## the gas-phase dissociative ionization e⁻ + WCl5(OiPr) → WCl4(OiPr)⁺ + Cl + 2 e⁻
r2SCAN-D4//ωB97X-D3(BJ) results
remark: not checked against measurements
0 K thermochemical limit for the reaction: 10.19 eV

## dissociative electron attachment to gas-phase ZnH(NH2) yielding Zn(NH2)⁻ + H
CCSD(T)//ωB97X-D3(BJ) results
remark: not checked against measurements
0 K thermochemical limit for the reaction: 2.27 eV